Compound  System  Theory  Average manganese–fluorine bond length [Å]  Average Mn–OH₂ bond length [Å]  Number of solute–outer water hydrogen bonds with the solute as donor  Total number of HBs accepted from the outer solvating waters
aqueous [MnF5(H2O)]²⁻ ion  quintet complex with an octahedral structure  B3LYP-D4/C-PCM with 12 explicit outer waters  1.925  2.324  1  8